Cu2GeO3 in Cc
functional: MACE-MPA-0+D3(BJ) (machine-learned potential)
average volume per atom: 12.4 Å^3/atom

monoclinic Gd3Na2RbS6 in C2/m, monoclinic
functional: PBEsol+SOC
highest spin moment of any atom: 6.734 μ_B
maximum absolute site-resolved orbital moment m_orb: 0.029 μ_B

cubic AuSbSn in F-43m, cubic
functional: DFT-LDA
remark: doubtful
density of electronic states g(E) within roughly 0.2 eV on either side of the Fermi level: 0.337 states/eV per atom

orthorhombic Al2Fe3Mn in Cmmm, orthorhombic
functional: optB86b-vdW+SOC
density of electronic states g(E) within roughly 0.4 eV on either side of the Fermi level: 1.099 states/eV per atom
highest spin moment of any atom: 1.613 μ_B
maximum absolute site-resolved orbital moment m_orb: 0.006 μ_B

tetragonal Cu2MgSiTe4 in I-4, tetragonal
functional: GGA-PBEsol
remark: without LO-TO splitting
ω_max(Γ): 329 cm-1

rhombohedral Cu2Zn3 in R-3m, rhombohedral
functional: WC
calculated E_gap: 0.00 eV

monoclinic AsNb4P3 in C2, monoclinic, -0.75% biaxial strain in the (001) plane
functional: r²SCAN
density of electronic states g(E) within roughly 0.2 eV on either side of the Fermi level: 0.101 states/eV per atom
E_strained − E_unstrained: 2.470 meV per atom
⟨σ∥⟩ (tension positive): -3.318 GPa

hexagonal AlB4Mo in P6/mmm, hexagonal
functional: HSE
density of electronic states g(E) within roughly 0.2 eV on either side of the Fermi level: 0.289 states/eV per atom

B2NP in Pmn21
functional: r²SCAN
density: 3.193 g/cc
mean nearest-neighbour distance: 1.681 angstrom
unit-cell parameter a: 2.881 angstrom
length of lattice vector b: 5.066 angstrom
cell parameter along the c axis: 4.744 angstrom
mean distance between the B site and its first-shell neighbors: 1.680 angstrom

orthorhombic InLiSSe in I212121, orthorhombic
functional: r2SCAN+rVV10
average electron effective mass: 0.28 m₀

Fe6AlGe in P4/mmm
functional: DFT-LDA
density of electronic states g(E) within roughly 0.2 eV on either side of the Fermi level: 1.025 states/eV per atom
spin polarisation near the Fermi level: -23.32 %
highest spin moment of any atom: 2.059 μ_B

Si5C in I-4m2, at 2.5 GPa
functional: MEAM (force field)
average volume per atom: 16.4 Å^3/atom

Mg2CdZnSe4 in Amm2
functional: r2SCAN+D4
average volume per atom: 25.7 Å^3/atom

monoclinic Be2Mg2SSe3 in Cm, monoclinic
functional: r²SCAN
lowest zone-center optical phonon frequency (negative if imaginary): 65.44 cm-1
mean high-frequency relative permittivity: 4.795
long-wavelength index of refraction (isotropic average): 2.190

Zn4Si in Im-3m, on the lattice of Au4Si
functional: HSE
calculated E_gap: 0.00 eV

hexagonal ScSe in P-6m2, hexagonal
functional: MS-PBEl
calculated E_gap: 0.00 eV

monoclinic PtTa5 in C2/m, monoclinic
functional: EAM (force field)
lowest zone-center optical phonon frequency (negative if imaginary): 68.79 cm-1

LaAgCuZn3 in P-6m2
functional: GGA-PBEsol
calculated E_gap: 0.00 eV

monoclinic CsKLi2Te4Zr in P2, monoclinic
functional: HSE
bulk modulus K: 12 GPa

triclinic C5H3ClN2O2 in P1, triclinic, at 2 GPa
functional: HSE06+D3(BJ)
calculated E_gap: 3.58 eV

tetragonal Al6IrPt4Rh in I4/mmm, tetragonal
functional: GGA-PBEsol
average volume per atom: 14.1 Å^3/atom

Pb4ZnTeSe4 in I4/m
functional: GGA-PBEsol
average volume per atom: 27.4 Å^3/atom

monoclinic AsCd3HgP3Sb4 in Cm, monoclinic
functional: r²SCAN
density: 6.823 g/cc
mean nearest-neighbour distance: 2.739 angstrom
unit-cell parameter a: 12.36 angstrom
length of lattice vector b: 7.627 angstrom
cell parameter along the c axis: 7.231 angstrom
lattice angle β of the conventional cell: 121.6 degrees

monoclinic C2MgN2S2 in P21/c, monoclinic, on the lattice of C2HgN2S2
functional: HSE06+D3(BJ)
remark: without LO-TO splitting
ω_max(Γ): 2212 cm-1